{"formula": "RbHgTlCl6", "sg": "P312", "xc": "MACE-MPA-0 (machine-learned potential)", "elastic stiffness constant C11 [GPa]": 27.12, "elastic stiffness constant C12 [GPa]": 19.57, "elastic stiffness constant C13 [GPa]": 7.53, "elastic stiffness constant C33 [GPa]": 9.68, "elastic stiffness constant C44 [GPa]": 3.42}
{"formula": "Ti5Ni3", "sg": "Im-3m", "xc": "HSE06", "elastic stiffness constant C11 [GPa]": 199.7, "elastic stiffness constant C12 [GPa]": 128.9, "elastic stiffness constant C44 [GPa]": -3.07}
{"formula": "Ni4ZrTi3", "sg": "I4/mmm", "xc": "SevenNet-l3i5 (machine-learned potential)", "elastic stiffness constant C11 [GPa]": 170.0, "elastic stiffness constant C12 [GPa]": 145.1, "elastic stiffness constant C13 [GPa]": 126.1, "elastic stiffness constant C33 [GPa]": 143.6, "elastic stiffness constant C44 [GPa]": -58.11, "highest Γ-point phonon frequency of the simulation cell [cm-1]": 275.3}
{"formula": "CoCu3Al5", "sg": "I-4m2", "xc": "EAM (force field)", "elastic stiffness constant C11 [GPa]": 109.3, "elastic stiffness constant C12 [GPa]": 111.7, "elastic stiffness constant C13 [GPa]": 89.69, "elastic stiffness constant C33 [GPa]": 119.5, "elastic stiffness constant C44 [GPa]": -25.47}
{"formula": "Ti3Mo2Zn", "sg": "P4/mmm", "xc": "PET-OMat-S (machine-learned potential)", "elastic stiffness constant C11 [GPa]": 179.6, "elastic stiffness constant C12 [GPa]": 119.4, "elastic stiffness constant C13 [GPa]": 107.1, "elastic stiffness constant C33 [GPa]": 161.1, "elastic stiffness constant C44 [GPa]": -10.14}
{"formula": "ordered Cs0.5Li0.5I", "sg": "P4/nmm", "xc": "MACE-MPA-0 (machine-learned potential)", "elastic stiffness constant C11 [GPa]": 9.77, "elastic stiffness constant C12 [GPa]": 19.72, "elastic stiffness constant C13 [GPa]": 2.92, "elastic stiffness constant C33 [GPa]": 23.48, "elastic stiffness constant C44 [GPa]": 3.78}
{"formula": "TiIrZn2", "sg": "F-43m", "xc": "PET-MAD-S 1.6 (machine-learned potential)", "elastic stiffness constant C11 [GPa]": 151.9, "elastic stiffness constant C12 [GPa]": 155.3, "elastic stiffness constant C44 [GPa]": 70.32}
{"formula": "NaF3", "sg": "R-3m", "xc": "PBEsol", "elastic stiffness constant C11 [GPa]": 33.40, "elastic stiffness constant C12 [GPa]": 18.93, "elastic stiffness constant C13 [GPa]": 24.76, "elastic stiffness constant C33 [GPa]": 77.63, "elastic stiffness constant C44 [GPa]": 0.82}